Simulation summary

Formula & Space group & Method & Result \\
\hline
orthorhombic La$_5$Cu$_6$ & Cmmm & r2SCAN meta-GGA & elastic constant (C44) 12.0 GPa; elastic constant (C55) 13.6 GPa; elastic constant (C66) 12.1 GPa \\
triclinic C$_{18}$H$_{32}$N$_8$O$_2$ & P$\bar{1}$ & r²SCAN+rVV10 & elastic constant (C24) -2.0 GPa; elastic constant (C25) -2.4 GPa; elastic constant (C26) -2.5 GPa; elastic constant (C34) 3.3 GPa; elastic constant (C35) 9.5 GPa; elastic constant (C36) -0.2 GPa \\